Relaxed structures from a DFT study of Hf(NMe2)4 adsorbed on bare Nb(110)

They can include metastable forms and reference structures, such as a clean host or a free molecule. Learned potentials proposed many of the starting structures, and made any amorphous part.

A slab (C8H24HfN4Nb64), relaxed in r2SCAN+rVV10 with the first 32 atoms held:
101
Lattice="11.4108 0 0 -3.8036 10.7582 0 0 0 31" pbc="T T F"
Nb 0.951 1.345 5
Nb 3.804 1.345 5
Nb 6.656 1.345 5
Nb 9.509 1.345 5
Nb 0 4.034 5
Nb 2.853 4.034 5
Nb 5.705 4.034 5
Nb 8.558 4.034 5
Nb -0.951 6.724 5
Nb 1.902 6.724 5
Nb 4.755 6.724 5
Nb 7.607 6.724 5
Nb -1.902 9.413 5
Nb 0.951 9.413 5
Nb 3.804 9.413 5
Nb 6.656 9.413 5
Nb 0 0 7.329
Nb 2.853 0 7.329
Nb 5.705 0 7.329
Nb 8.558 0 7.329
Nb -0.951 2.689 7.329
Nb 1.902 2.689 7.329
Nb 4.755 2.689 7.329
Nb 7.607 2.689 7.329
Nb -1.902 5.379 7.329
Nb 0.951 5.379 7.329
Nb 3.804 5.379 7.329
Nb 6.656 5.379 7.329
Nb -2.853 8.069 7.329
Nb 0 8.069 7.329
Nb 2.853 8.069 7.329
Nb 5.705 8.069 7.329
Nb 3.805 1.342 9.621
Nb 6.674 1.329 9.64
Nb -0.003 4.042 9.642
Nb 2.861 4.028 9.628
Nb 5.705 4.031 9.621
Nb 1.89 6.724 9.644
Nb 0.936 1.335 9.674
Nb 9.521 1.332 9.672
Nb 8.554 4.044 9.655
Nb -0.96 6.73 9.714
Nb 4.753 6.74 9.674
Nb 7.58 6.734 9.69
Nb -1.92 9.431 9.694
Nb 0.938 9.411 9.656
Nb 3.818 9.405 9.672
Nb 6.672 9.4 9.7
Nb 2.828 0.028 11.844
Nb 1.932 2.675 11.828
Nb 3.823 5.355 11.834
Nb 6.614 5.395 11.839
Nb 5.663 0.035 11.889
Nb 8.525 0.022 11.869
Nb 4.778 2.672 11.881
Nb 7.557 2.707 11.89
Nb 10.401 2.753 11.87
Nb -1.831 5.264 11.927
Nb 1.004 5.341 11.901
Nb 2.77 8.099 11.869
Nb 0.127 8.038 11.954
Nb 8.536 8.067 12.042
Nb 5.701 8.11 12.161
Nb 7.571 10.74 12.153
H -0.772 9.131 14.216
H -1.578 5.683 14.306
H -0.215 7.433 14.321
N -2.322 7.677 14.301
H 8.059 5.823 14.442
N 0.046 0.293 14.453
N 5.421 7.984 14.466
H 2.168 0.152 14.586
H 10.58 2.227 14.594
H 6.1 5.967 14.599
H 3.322 8.316 14.599
H 9.433 0.89 14.74
H 1.53 1.785 14.743
C 9 6.283 14.744
C -0.988 8.155 14.669
Hf 7.361 8.922 14.697
H 4.302 9.777 14.739
H 4.367 6.175 14.81
C 1.339 0.733 15
C 10.445 1.209 15.001
C 5.344 6.627 15.032
C 4.266 8.718 15.006
H 9.106 6.173 15.831
H -0.841 8.255 15.752
H 1.36 0.63 16.096
H 10.533 1.288 16.094
H 5.482 6.647 16.124
H 4.212 8.619 16.099
N 7.605 8.775 16.749
H 5.877 10.004 16.725
H -2.121 7.624 17.251
C 6.563 9.522 17.432
C 8.485 8.182 17.726
H 5.948 8.876 18.078
H 6.979 10.322 18.064
H 7.947 7.49 18.392
H -2.464 8.947 18.37

A slab (C8H24HfN4Nb64), relaxed in r2SCAN+rVV10 with the first 32 atoms held:
101
Lattice="11.4108 0 0 -3.8036 10.7582 0 0 0 31" pbc="T T F"
Nb 0.951 1.345 5
Nb 3.804 1.345 5
Nb 6.656 1.345 5
Nb 9.509 1.345 5
Nb 0 4.034 5
Nb 2.853 4.034 5
Nb 5.705 4.034 5
Nb 8.558 4.034 5
Nb -0.951 6.724 5
Nb 1.902 6.724 5
Nb 4.755 6.724 5
Nb 7.607 6.724 5
Nb -1.902 9.413 5
Nb 0.951 9.413 5
Nb 3.804 9.413 5
Nb 6.656 9.413 5
Nb 0 0 7.329
Nb 2.853 0 7.329
Nb 5.705 0 7.329
Nb 8.558 0 7.329
Nb -0.951 2.689 7.329
Nb 1.902 2.689 7.329
Nb 4.755 2.689 7.329
Nb 7.607 2.689 7.329
Nb -1.902 5.379 7.329
Nb 0.951 5.379 7.329
Nb 3.804 5.379 7.329
Nb 6.656 5.379 7.329
Nb -2.853 8.069 7.329
Nb 0 8.069 7.329
Nb 2.853 8.069 7.329
Nb 5.705 8.069 7.329
Nb 0.952 1.346 9.62
Nb 9.518 1.341 9.626
Nb 6.651 1.353 9.644
Nb 8.549 4.033 9.639
Nb -1.884 9.4 9.641
Nb 6.659 9.412 9.625
Nb 3.799 1.357 9.656
Nb 2.833 4.049 9.697
Nb 5.696 4.039 9.709
Nb 0.003 4.054 9.674
Nb -0.937 6.717 9.671
Nb 1.917 6.712 9.699
Nb 4.737 6.741 9.69
Nb 7.595 6.722 9.653
Nb 0.963 9.4 9.674
Nb 3.79 9.407 9.677
Nb -0.933 2.678 11.827
Nb 1.866 2.714 11.835
Nb 5.694 8.083 11.844
Nb 4.782 10.756 11.827
Nb 2.803 0.026 11.888
Nb 5.643 0.065 11.868
Nb 7.661 2.65 11.903
Nb 6.777 5.346 11.922
Nb 9.424 5.413 11.864
Nb -0.04 8.089 11.871
Nb 8.518 8.106 11.896
Nb -3.774 10.742 11.878
Nb 4.829 2.583 11.951
Nb 3.821 5.389 12.054
Nb 2.816 8.029 12.142
Nb 0.949 5.434 12.164
H 5.251 3.057 14.229
H 3.454 3.034 14.31
N 4.339 4.972 14.333
N 2.893 8.366 14.435
H 5.022 8.466 14.41
H 6.465 5.038 14.467
N 0.695 5.268 14.464
H 1.353 3.241 14.569
H -0.399 3.456 14.602
H 4.212 10.013 14.649
H 1.88 10.234 14.571
C 4.35 3.55 14.67
Hf 2.621 6.23 14.703
H 5.658 6.601 14.695
H 0.833 8.821 14.702
H -1.374 5.651 14.788
H -0.359 7.088 14.789
C 0.553 3.887 14.947
C 5.571 5.535 14.901
C 4.165 8.942 14.898
C 1.815 9.208 14.977
C -0.39 6.04 15.094
H 4.444 3.368 15.75
H 0.556 3.842 16.045
H 5.619 5.378 15.988
H 4.297 8.838 15.984
H 1.871 9.291 16.07
H -0.323 5.982 16.191
H 2.64 4.204 16.617
N 2.747 6.316 16.774
C 2.724 4.992 17.372
H 2.899 8.311 17.424
C 2.865 7.3 17.824
H 3.643 4.789 17.946
H 1.874 4.865 18.061
H 3.78 7.146 18.417
H 2.018 7.247 18.525

A slab (C8H24HfN4Nb64), relaxed in r2SCAN+rVV10 with the first 32 atoms held:
101
Lattice="11.4108 0 0 -3.8036 10.7582 0 0 0 31" pbc="T T F"
Nb 0.951 1.345 5
Nb 3.804 1.345 5
Nb 6.656 1.345 5
Nb 9.509 1.345 5
Nb 0 4.034 5
Nb 2.853 4.034 5
Nb 5.705 4.034 5
Nb 8.558 4.034 5
Nb -0.951 6.724 5
Nb 1.902 6.724 5
Nb 4.755 6.724 5
Nb 7.607 6.724 5
Nb -1.902 9.413 5
Nb 0.951 9.413 5
Nb 3.804 9.413 5
Nb 6.656 9.413 5
Nb 0 0 7.329
Nb 2.853 0 7.329
Nb 5.705 0 7.329
Nb 8.558 0 7.329
Nb -0.951 2.689 7.329
Nb 1.902 2.689 7.329
Nb 4.755 2.689 7.329
Nb 7.607 2.689 7.329
Nb -1.902 5.379 7.329
Nb 0.951 5.379 7.329
Nb 3.804 5.379 7.329
Nb 6.656 5.379 7.329
Nb -2.853 8.069 7.329
Nb 0 8.069 7.329
Nb 2.853 8.069 7.329
Nb 5.705 8.069 7.329
Nb 0.953 1.335 9.64
Nb 6.654 1.345 9.625
Nb 9.502 1.352 9.626
Nb 5.686 4.045 9.641
Nb 8.558 4.035 9.62
Nb 6.665 9.411 9.644
Nb 3.806 1.331 9.653
Nb 0.018 4.043 9.674
Nb 2.842 4.044 9.672
Nb -0.93 6.709 9.696
Nb 1.886 6.734 9.699
Nb 4.737 6.731 9.674
Nb 7.62 6.723 9.656
Nb -1.894 9.406 9.709
Nb 0.973 9.402 9.691
Nb 3.801 9.399 9.677
Nb 8.549 0.025 11.825
Nb 10.443 2.703 11.828
Nb -1.862 5.349 11.833
Nb 1.916 10.754 11.847
Nb 11.354 0.035 11.904
Nb 2.778 0.1 11.926
Nb 1.961 2.617 11.864
Nb 4.803 2.658 11.897
Nb 7.583 2.711 11.878
Nb 3.838 5.347 11.871
Nb 6.691 5.339 11.888
Nb 5.785 8.03 11.871
Nb 8.429 8.101 11.943
Nb 2.826 8.026 12.139
Nb -0.001 8.08 12.056
Nb 1.01 5.393 12.165
H -2.688 8.558 14.234
H -2.049 6.881 14.346
N -0.569 8.413 14.336
N 3.111 8.238 14.433
H 2.423 10.256 14.395
N 0.982 5.096 14.467
H -1.288 10.412 14.472
H -0.301 3.416 14.631
H -1.142 4.966 14.605
H 5.221 7.991 14.55
H 4.162 10.071 14.625
H 4.297 6.494 14.705
Hf 1.206 7.237 14.703
C -1.896 7.91 14.685
H 0.466 10.241 14.674
H 2.11 3.317 14.787
H 3.067 4.791 14.767
C 3.184 9.636 14.883
C -0.489 9.768 14.896
C -0.244 4.46 14.972
C 4.297 7.552 14.969
C 2.108 4.377 15.087
H -2.096 7.956 15.765
H 3.045 9.731 15.969
H -0.635 9.76 15.986
H -0.267 4.452 16.071
H 4.366 7.647 16.06
H 2.044 4.425 16.185
H -0.702 6.53 16.645
N 1.237 7.378 16.775
C 0.013 6.892 17.39
H 3.06 8.222 17.402
C 2.13 7.836 17.813
H -0.494 7.682 17.966
H 0.205 6.056 18.08
H 1.672 8.639 18.413
H 2.387 7.024 18.512

A slab (C8H24HfN4Nb64), relaxed in r2SCAN+rVV10 with the first 32 atoms held:
101
Lattice="11.4108 0 0 -3.8036 10.7582 0 0 0 31" pbc="T T F"
Nb 0.951 1.345 5
Nb 3.804 1.345 5
Nb 6.656 1.345 5
Nb 9.509 1.345 5
Nb 0 4.034 5
Nb 2.853 4.034 5
Nb 5.705 4.034 5
Nb 8.558 4.034 5
Nb -0.951 6.724 5
Nb 1.902 6.724 5
Nb 4.755 6.724 5
Nb 7.607 6.724 5
Nb -1.902 9.413 5
Nb 0.951 9.413 5
Nb 3.804 9.413 5
Nb 6.656 9.413 5
Nb 0 0 7.329
Nb 2.853 0 7.329
Nb 5.705 0 7.329
Nb 8.558 0 7.329
Nb -0.951 2.689 7.329
Nb 1.902 2.689 7.329
Nb 4.755 2.689 7.329
Nb 7.607 2.689 7.329
Nb -1.902 5.379 7.329
Nb 0.951 5.379 7.329
Nb 3.804 5.379 7.329
Nb 6.656 5.379 7.329
Nb -2.853 8.069 7.329
Nb 0 8.069 7.329
Nb 2.853 8.069 7.329
Nb 5.705 8.069 7.329
Nb 3.821 1.335 9.644
Nb 0.002 4.034 9.605
Nb -0.957 6.739 9.647
Nb 7.592 6.734 9.644
Nb 3.799 9.412 9.64
Nb 0.958 1.327 9.655
Nb 6.665 1.347 9.685
Nb 9.496 1.333 9.692
Nb 2.875 4.033 9.654
Nb 5.706 4.036 9.661
Nb 8.537 4.033 9.656
Nb 1.916 6.735 9.687
Nb 4.745 6.724 9.683
Nb -1.899 9.414 9.656
Nb 0.957 9.402 9.68
Nb 6.65 9.425 9.68
Nb -0.921 2.711 11.787
Nb 0.941 5.358 11.782
Nb 2.822 0.022 11.894
Nb 5.716 -0.001 11.874
Nb 1.92 2.68 11.867
Nb 4.721 2.727 11.897
Nb 6.691 5.348 11.903
Nb 9.483 5.391 11.861
Nb -2.812 8.052 11.894
Nb -0.06 8.104 11.935
Nb 5.704 8.072 11.853
Nb 7.552 2.737 11.994
Nb 3.861 5.338 11.982
Nb -3.735 10.715 11.965
Nb 2.883 8.13 12.107
Nb 4.692 10.681 12.085
H 8.884 2.557 13.9
H 10.849 1.107 14.106
N 8.824 0.438 14.248
H 2.78 5.515 14.195
N 2.603 7.638 14.267
H 7.272 1.876 14.408
H 4.331 6.412 14.423
H 0.726 6.637 14.357
H 0.633 8.421 14.412
C 8.358 1.788 14.543
H 6.834 10.116 14.466
C 10.226 0.354 14.654
C 3.266 6.4 14.679
C 1.219 7.551 14.74
H 6.265 7.982 14.768
Hf 3.654 9.53 14.876
H 0.383 10.408 14.875
H 8.599 2.11 15.566
H 10.366 0.581 15.722
H 4.471 1.193 15.664
C 4.623 0.109 15.764
H 3.183 6.223 15.761
H 1.158 7.516 15.838
C 6.087 7.919 15.85
N 2.226 10.547 15.88
H 6.038 6.849 16.101
N 4.874 8.615 16.23
H 6.974 8.337 16.35
H 0.258 10.528 16.647
H 6.485 1.592 16.892
C 6.625 0.508 16.998
H 7.706 0.322 17.066
C 4.601 8.442 17.642
H 4.554 7.375 17.905
H 3.644 8.89 17.918
H 6.184 0.204 17.958
H 5.384 8.894 18.27

The free adsorbate (C8H24HfN4), relaxed in r2SCAN+rVV10:
37
C8H24HfN4
Hf -0.005 -0.011 -0.011
C -2.276 -1.799 -1.322
N -1.854 -0.623 -0.598
C -2.961 0.266 -0.306
H -3.011 -2.387 -0.751
H -2.748 -1.539 -2.282
H -1.422 -2.444 -1.535
H -3.47 0.602 -1.222
H -2.611 1.164 0.218
H -3.717 -0.214 0.333
C 2.415 -0.906 -1.863
N 1.412 -1.191 -0.863
C 1.506 -2.55 -0.366
H 2.319 -1.569 -2.735
H 2.322 0.125 -2.21
H 3.433 -1.039 -1.468
H 0.75 -2.735 0.407
H 2.489 -2.756 0.083
H 1.348 -3.291 -1.164
C -0.151 2.333 -1.917
N 0.306 1.909 -0.609
C 0.893 2.999 0.138
H -0.61 1.498 -2.457
H 0.677 2.712 -2.535
H -0.901 3.135 -1.849
H 1.219 2.658 1.122
H 1.766 3.422 -0.381
H 0.177 3.822 0.288
C -0.892 -0.242 3.002
N 0.158 -0.109 2.018
C 1.472 -0.102 2.627
H -1.872 -0.255 2.521
H -0.793 -1.172 3.582
H -0.881 0.59 3.723
H 2.254 -0.027 1.864
H 1.599 0.747 3.316
H 1.662 -1.021 3.204

A slab (C8H24HfN4Nb64), relaxed in rev-vdW-DF2 with the first 32 atoms held:
101
Lattice="11.4062 0 0 -3.8021 10.7539 0 0 0 30.9876" pbc="T T F"
Nb 0.951 1.345 4.998
Nb 3.803 1.345 4.998
Nb 6.653 1.345 4.998
Nb 9.505 1.345 4.998
Nb 0 4.032 4.998
Nb 2.852 4.032 4.998
Nb 5.703 4.032 4.998
Nb 8.555 4.032 4.998
Nb -0.951 6.721 4.998
Nb 1.901 6.721 4.998
Nb 4.753 6.721 4.998
Nb 7.604 6.721 4.998
Nb -1.901 9.409 4.998
Nb 0.951 9.409 4.998
Nb 3.803 9.409 4.998
Nb 6.653 9.409 4.998
Nb 0 0 7.326
Nb 2.852 0 7.326
Nb 5.703 0 7.326
Nb 8.555 0 7.326
Nb -0.951 2.688 7.326
Nb 1.901 2.688 7.326
Nb 4.753 2.688 7.326
Nb 7.604 2.688 7.326
Nb -1.901 5.377 7.326
Nb 0.951 5.377 7.326
Nb 3.803 5.377 7.326
Nb 6.653 5.377 7.326
Nb -2.852 8.066 7.326
Nb 0 8.066 7.326
Nb 2.852 8.066 7.326
Nb 5.703 8.066 7.326
Nb 3.804 1.341 9.632
Nb -0.007 4.043 9.647
Nb 2.855 4.029 9.634
Nb 5.706 4.031 9.631
Nb 1.888 6.724 9.647
Nb 0.938 1.333 9.676
Nb 6.673 1.33 9.65
Nb 9.521 1.327 9.677
Nb 8.554 4.043 9.658
Nb -0.967 6.732 9.705
Nb 4.759 6.736 9.676
Nb 7.583 6.737 9.695
Nb -1.924 9.423 9.695
Nb 0.94 9.407 9.658
Nb 3.823 9.399 9.677
Nb 6.673 9.396 9.702
Nb 2.834 0.01 11.847
Nb 1.916 2.679 11.835
Nb 3.815 5.364 11.835
Nb 6.639 5.387 11.847
Nb 5.674 0.028 11.892
Nb 8.527 0.019 11.889
Nb 4.765 2.679 11.88
Nb 7.568 2.707 11.892
Nb 10.411 2.742 11.87
Nb -1.837 5.292 11.929
Nb 0.987 5.351 11.908
Nb 0.101 8.033 11.928
Nb 2.786 8.089 11.87
Nb 8.552 8.067 12.079
Nb 5.709 8.102 12.159
Nb 7.569 10.735 12.161
H -1.524 5.734 14.343
H -0.21 7.608 14.343
N -2.342 7.705 14.398
N -0.005 0.323 14.455
H 8.092 5.804 14.483
N 5.396 7.948 14.451
H -0.885 9.266 14.492
H 2.132 0.311 14.583
H 10.42 2.218 14.592
H 6.136 5.943 14.576
H 3.278 8.221 14.581
H 9.336 0.816 14.723
Hf 7.317 8.935 14.727
H 4.225 9.719 14.72
H 1.386 1.904 14.789
H 4.383 6.1 14.778
C 9.023 6.292 14.802
C -1.028 8.223 14.805
C 1.263 0.827 15.019
C 10.336 1.186 14.999
C 5.353 6.583 15.012
C 4.218 8.653 14.992
H 9.134 6.157 15.896
H -0.864 8.158 15.899
H 1.289 0.695 16.121
H 10.41 1.264 16.101
H 5.482 6.6 16.114
H 4.164 8.552 16.094
N 7.371 8.891 16.817
H 5.628 10.112 16.89
H -2.339 7.7 17.245
C 6.343 9.608 17.558
C 8.273 8.255 17.757
H 5.758 8.926 18.21
H 6.782 10.387 18.216
H 7.737 7.54 18.416
H -2.647 8.999 18.422

A slab (C8H24HfN4Nb64), relaxed in vdW-DF2 with the first 32 atoms held:
101
Lattice="11.7131 0 0 -3.9044 11.0433 0 0 0 31.8215" pbc="T T F"
Nb 0.976 1.381 5.132
Nb 3.905 1.381 5.132
Nb 6.832 1.381 5.132
Nb 9.761 1.381 5.132
Nb 0 4.141 5.132
Nb 2.929 4.141 5.132
Nb 5.856 4.141 5.132
Nb 8.785 4.141 5.132
Nb -0.976 6.902 5.132
Nb 1.952 6.902 5.132
Nb 4.881 6.902 5.132
Nb 7.809 6.902 5.132
Nb -1.952 9.662 5.132
Nb 0.976 9.662 5.132
Nb 3.905 9.662 5.132
Nb 6.832 9.662 5.132
Nb 0 0 7.523
Nb 2.929 0 7.523
Nb 5.856 0 7.523
Nb 8.785 0 7.523
Nb -0.976 2.76 7.523
Nb 1.952 2.76 7.523
Nb 4.881 2.76 7.523
Nb 7.809 2.76 7.523
Nb -1.952 5.521 7.523
Nb 0.976 5.521 7.523
Nb 3.905 5.521 7.523
Nb 6.832 5.521 7.523
Nb -2.929 8.283 7.523
Nb 0 8.283 7.523
Nb 2.929 8.283 7.523
Nb 5.856 8.283 7.523
Nb 0.964 1.363 9.934
Nb 3.907 1.376 9.887
Nb 6.853 1.365 9.912
Nb 9.782 1.361 9.931
Nb 2.934 4.137 9.886
Nb 5.86 4.139 9.887
Nb 8.782 4.15 9.915
Nb -0.006 4.152 9.898
Nb 1.94 6.903 9.898
Nb 4.892 6.919 9.933
Nb 3.929 9.649 9.931
Nb 0.966 9.662 9.915
Nb -0.997 6.916 9.953
Nb 7.785 6.933 9.96
Nb -1.99 9.674 9.96
Nb 6.848 9.651 9.976
Nb 2.91 0.004 12.147
Nb 1.966 2.755 12.136
Nb 3.914 5.51 12.136
Nb 6.819 5.537 12.146
Nb 5.829 0.025 12.202
Nb 8.767 0.013 12.183
Nb 4.892 2.752 12.188
Nb 7.776 2.776 12.202
Nb 10.703 2.814 12.165
Nb -1.89 5.446 12.204
Nb 1.002 5.502 12.214
Nb 0.089 8.247 12.204
Nb 2.865 8.295 12.163
Nb 8.735 8.314 12.43
Nb 5.862 8.321 12.53
Nb 7.778 11.021 12.53
N -0.013 0.321 14.915
H -1.746 5.931 14.895
H -0.334 7.902 14.912
N 5.536 8.207 14.916
N -2.474 7.944 14.988
H 2.129 0.324 15.078
H 10.7 2.218 15.051
H 8.219 6.066 15.126
H 6.212 6.177 15.094
H 3.421 8.558 15.055
H -1.025 9.513 15.149
H 9.627 0.824 15.18
Hf 7.495 9.191 15.226
H 4.405 10.016 15.173
H 1.385 1.906 15.27
H 4.475 6.381 15.276
C 9.174 6.511 15.395
C -1.142 8.464 15.409
C 1.266 0.84 15.499
C 10.614 1.199 15.456
C 5.447 6.833 15.508
C 4.362 8.963 15.456
H 10.679 1.273 16.549
H 9.326 6.389 16.476
H -0.988 8.35 16.492
H 4.315 8.885 16.55
H 1.276 0.714 16.593
H 5.564 6.87 16.601
N 7.423 9.242 17.353
H 5.7 10.5 17.452
H -2.614 8.013 17.803
C 6.4 9.986 18.111
C 8.321 8.578 18.311
H 5.814 9.316 18.759
H 6.86 10.746 18.763
H 7.769 7.879 18.96
H -2.899 9.31 18.971

A slab (Nb64), relaxed in rev-vdW-DF2 with the first 32 atoms held:
64
Lattice="11.4062 0 0 -3.8021 10.7539 0 0 0 30.9876" pbc="T T F"
Nb 0.951 1.345 4.998
Nb 3.803 1.345 4.998
Nb 6.653 1.345 4.998
Nb 9.505 1.345 4.998
Nb 0 4.032 4.998
Nb 2.852 4.032 4.998
Nb 5.703 4.032 4.998
Nb 8.555 4.032 4.998
Nb -0.951 6.721 4.998
Nb 1.901 6.721 4.998
Nb 4.753 6.721 4.998
Nb 7.604 6.721 4.998
Nb -1.901 9.409 4.998
Nb 0.951 9.409 4.998
Nb 3.803 9.409 4.998
Nb 6.653 9.409 4.998
Nb 0 0 7.326
Nb 2.852 0 7.326
Nb 5.703 0 7.326
Nb 8.555 0 7.326
Nb -0.951 2.688 7.326
Nb 1.901 2.688 7.326
Nb 4.753 2.688 7.326
Nb 7.604 2.688 7.326
Nb -1.901 5.377 7.326
Nb 0.951 5.377 7.326
Nb 3.803 5.377 7.326
Nb 6.653 5.377 7.326
Nb -2.852 8.066 7.326
Nb 0 8.066 7.326
Nb 2.852 8.066 7.326
Nb 5.703 8.066 7.326
Nb 0.95 1.345 9.666
Nb 3.802 1.345 9.667
Nb 6.655 1.345 9.666
Nb 9.505 1.345 9.666
Nb 0 4.034 9.666
Nb 2.852 4.032 9.667
Nb 5.703 4.034 9.666
Nb 8.555 4.034 9.666
Nb -0.95 6.722 9.667
Nb 1.901 6.722 9.666
Nb 4.752 6.722 9.666
Nb 7.604 6.722 9.666
Nb -1.901 9.41 9.666
Nb 0.951 9.41 9.666
Nb 3.802 9.41 9.667
Nb 6.654 9.41 9.666
Nb 0 0.001 11.901
Nb 2.85 0.001 11.9
Nb 5.703 0.001 11.9
Nb 8.557 -0.001 11.901
Nb -0.952 2.69 11.901
Nb 1.902 2.689 11.901
Nb 4.753 2.69 11.901
Nb 7.604 2.688 11.901
Nb -1.901 5.378 11.902
Nb 0.951 5.377 11.901
Nb 3.802 5.378 11.901
Nb 6.655 5.378 11.9
Nb -2.85 8.065 11.901
Nb 0 8.066 11.901
Nb 2.852 8.065 11.902
Nb 5.702 8.067 11.901

A slab (Nb64), relaxed in vdW-DF2 with the first 32 atoms held:
64
Lattice="11.7131 0 0 -3.9044 11.0433 0 0 0 31.8215" pbc="T T F"
Nb 0.976 1.381 5.132
Nb 3.905 1.381 5.132
Nb 6.832 1.381 5.132
Nb 9.761 1.381 5.132
Nb 0 4.141 5.132
Nb 2.929 4.141 5.132
Nb 5.856 4.141 5.132
Nb 8.785 4.141 5.132
Nb -0.976 6.902 5.132
Nb 1.952 6.902 5.132
Nb 4.881 6.902 5.132
Nb 7.809 6.902 5.132
Nb -1.952 9.662 5.132
Nb 0.976 9.662 5.132
Nb 3.905 9.662 5.132
Nb 6.832 9.662 5.132
Nb 0 0 7.523
Nb 2.929 0 7.523
Nb 5.856 0 7.523
Nb 8.785 0 7.523
Nb -0.976 2.76 7.523
Nb 1.952 2.76 7.523
Nb 4.881 2.76 7.523
Nb 7.809 2.76 7.523
Nb -1.952 5.521 7.523
Nb 0.976 5.521 7.523
Nb 3.905 5.521 7.523
Nb 6.832 5.521 7.523
Nb -2.929 8.283 7.523
Nb 0 8.283 7.523
Nb 2.929 8.283 7.523
Nb 5.856 8.283 7.523
Nb 0.976 1.381 9.923
Nb 3.904 1.381 9.923
Nb 6.834 1.381 9.923
Nb 9.761 1.381 9.923
Nb 0 4.142 9.922
Nb 2.929 4.141 9.923
Nb 5.857 4.142 9.923
Nb 8.785 4.142 9.923
Nb -0.975 6.903 9.923
Nb 1.952 6.903 9.923
Nb 4.88 6.903 9.922
Nb 7.809 6.903 9.922
Nb -1.952 9.664 9.923
Nb 0.977 9.664 9.922
Nb 3.905 9.664 9.923
Nb 6.833 9.663 9.923
Nb 0 0.001 12.211
Nb 2.927 0.001 12.211
Nb 5.857 0.001 12.21
Nb 8.787 -0.001 12.211
Nb -0.977 2.763 12.211
Nb 1.953 2.762 12.211
Nb 4.881 2.762 12.212
Nb 7.808 2.761 12.211
Nb -1.952 5.523 12.212
Nb 0.976 5.522 12.211
Nb 3.904 5.522 12.211
Nb 6.834 5.522 12.21
Nb -2.927 8.282 12.212
Nb 0 8.283 12.211
Nb 2.929 8.282 12.212
Nb 5.856 8.284 12.211
